Simulation summary

1. tetragonal tungsten disilicide, (101) surface plane, 14.9 Å film: PBE work function 5.03 eV [experiment: WSi2 (I4/mmm): work function = 4.7 eV (approximate mid-value of reported values)]
2. ordered PtGe0.5Si0.5 (Pmma): r²SCAN density of states within about 0.2 eV of the Fermi level 0.169 states/eV per atom
3. In2GaP2As (P3m1), Hg-on-In substitution (Hg_In) (site 4 of 4), 1 in 12: PBE+D3(BJ) (remark: doubtful: it includes the strain energy of another functional's geometry) substitution energy 1.34 eV
4. tetragonal zircon bismuth vanadate (I41/amd), (110) surface plane, 7.8 Å film: vdW-DF ionization potential 7.42 eV